CoFe₃B₄ [Pm] (under biaxial strain of -2.4% in the (010) plane) was studied in PBE, where its a-axis length equals 3.875 Å, its b equals 3.051 Å, its lattice constant c equals 5.240 Å, its calculated density equals 7.229 g/cc, its mean distance to the closest neighbouring atom equals 1.950 Å and its minimum first-shell coordination distance d_min of B equals 1.824 Å.

Within PBE, In₂GaAs₃ [P6₃mc] (under biaxial strain of +1% in the (0001) plane) is found to have a relative change in the (0001) interplanar spacing of -0.438 %.

Within PBEsol, In2AlGaP2As2 [Fmm2] is found to have an a-axis length of 8.114 Å, a b of 8.165 Å, a lattice constant c of 11.58 Å, a calculated density of 4.661 g/cc and a mean distance to the closest neighbouring atom of 2.449 Å.

A sheet of AgNbCl6 was studied in PBE, where its hole effective mass m_h* harmonically averaged over directions equals 1.552 m_e.

Hf₃TiO₈ [P2/m] (at p = 1.5 GPa) was studied in PET-MAD-S 1.6 (machine-learned potential), where its average volume per atom equals 12 Å³ per atom.

A free-standing 2D crystal of ZrPtS₄ (in-plane uniaxial ε = -2%, ⊥ shortest lattice translation) was studied in PBEsol, where its calculated smallest direct gap equals 0.970 eV.

demicheleite-(Br) (bismuth sulfobromide) (uniaxial [010] strain of +2.4%) was studied in r2SCAN+rVV10, where its hole effective mass m_h* harmonically averaged over directions equals 1.076 m_e, its strain-induced change in total energy equals 2.480 meV/atom and its uniaxial normal stress (compression negative) equals 1.181 GPa.

Cd2SSe [P63mc] was studied in PBEsol, where its formation enthalpy equals -0.6 eV/atom.

L12 NbRu₃ [Pm3̄m] was studied in MACE-MPA-0 (machine-learned potential), where its shear modulus (VRH average) equals 98.31 GPa, its E_Hill equals 260.5 GPa, its C11 equals 343.3 GPa, its C12 equals 200.2 GPa, its C44 equals 121.6 GPa and its ν_VRH equals 0.325.

Within LDA, Ti₂IrCu [P2₁/m] (remark: without LO-TO splitting) is found to have a highest Γ-point phonon frequency of 293 cm^-1.

Within SevenNet-0 (machine-learned potential), MnFe₂Pt [P3m1] is found to have an average volume per atom of 13 Å³ per atom.

Within r2SCAN, Mg4Se3Te [P3m1] is found to have a hole effective mass m_h* harmonically averaged over directions of 0.546 m_e.

Within PBE, NbW₃TiN₅ [P3m1] is found to have a formation enthalpy of -0.6 eV/atom.

Within r2SCAN, BiP₃Se₂Te₄ [Imm2] (at p = 6 GPa) is found to have an average volume per atom of 23 Å³ per atom.

Within PBE+D3(BJ), NbWS2Se2 [P-6m2] (+3% uniaxial strain along [11-20]) is found to have a lattice constant c of 12.35 Å, a calculated density of 7.085 g/cc, a mean distance to the closest neighbouring atom of 2.491 Å, a minimum first-shell coordination distance d_min of Nb of 2.558 Å, a longest Nb–neighbour distance in the first coordination sphere of 2.578 Å and an avg. transverse strain ε_T of -0.624 %.

WC-type molybdenum monocarbide was studied in PBEsol, where its average volume per atom equals 10 Å³ per atom.

Li2CuSb [F-43m] was studied in GW (G0W0 from LDA), where its calculated E_gap equals 0.8 eV.

Within PBE, rocksalt manganese sulfide (remark: not the ground state; doubtful) is found to have an unscreened plasma energy averaged over polarisation directions of 5.172 eV.

Within BLYP, HfGeO4 [Cmmm] is found to have a lowest optical-branch frequency at the BZ center (negative for an imaginary mode) of 137.2 cm^-1, a relative permittivity ε_r (electronic contribution, averaged over directions) of 4.732 and a static refractive index n(0) averaged over directions of 2.175.

In₅Al₂PAs₆ [Imm2] was studied in PET-OMat-S+D3(BJ) (machine-learned potential), where its shear modulus (VRH average) equals 29.21 GPa, its E_Hill equals 75.40 GPa, its ν_VRH equals 0.290, its empirically predicted hardness H_V equals 4.411 GPa, its longitudinal sound velocity v_l (polycrystalline) equals 4.452 km s⁻¹ and its v_t (polycrystal) equals 2.420 km s⁻¹.

Within PBEsol, Ca2Si2AsP2Cl3 [Cm] is found to have a formation enthalpy of -0.8 eV/atom.

Within PET-OMat-S (machine-learned potential), GeSi₇C₈ [R3m] is found to have a formation enthalpy of -0.2 eV/atom.

CdSn₃Zn₂O₆ [P4mm] was studied in r2SCAN+rVV10, where its a-axis length equals 3.914 Å, its lattice constant c equals 13.04 Å, its calculated density equals 5.779 g/cc and its mean distance to the closest neighbouring atom equals 2.117 Å.

GeSi₂N₄ [Pm] (uniaxial [100] strain of -3%) was studied in optB88-vdW, where its calculated smallest direct gap equals 4.030 eV.

SnGeSi₄ [P3m1] (uniaxial [11̄00] strain of +0.75%) was studied in PBE, where its average volume per atom equals 23 Å³ per atom.

Within PBE0, InB₂N₂P [P3m1] is found to have a calculated smallest direct gap of 1.080 eV.

Within r2SCANh, Ta₃VO₁₀ [Pm] (under biaxial strain of -1.5% in the (100) plane) is found to have a calculated E_gap of 2.8 eV.

NbMoS₄ [Pmma] (at p = 2 GPa) was studied in PBE, where its calculated E_gap equals 0.0 eV.

IrRhAl₂ [P4/mmm] (under biaxial strain of -1% in the (001) plane) was studied in LDA (remark: without LO-TO splitting), where its highest Γ-point phonon frequency equals 445 cm^-1.

CdNi₃Zn₄O₈ [P3m1] was studied in PBE+U, where its magnetization M equals 0.4 μB/atom.

HfSe₂ (hafnium diselenide) [Fm3̄m] was studied in LAK, where its mean density of states in a window of roughly ±0.2 eV centred on E_F equals 0.210 states/eV per atom and its Fermi velocity averaged over the Fermi surface equals 4.301 10⁵ m/s.

Within GFN1-xTB (tight binding), Ti4CN3 [Pm-3m] (at 10 GPa) is found to have an average volume per atom of 9 Å³ per atom.